First-principles data

r2SCAN0 gives Fe substituting for Hg (Fe_Hg) in cinnabar (mercury(II) sulfide) (1-in-12 replacement) a calculated largest gap near EF of 2.908 eV, a calculated gap between the highest occupied and lowest unoccupied levels of 2.908 eV, a total spin magnetic moment of the cell of 4 μ_B and a maximum local spin moment of 3.591 μ_B. When undoped HgS (α (cinnabar, hexagonal), P3121) is measured, the band gap is 2.0 eV.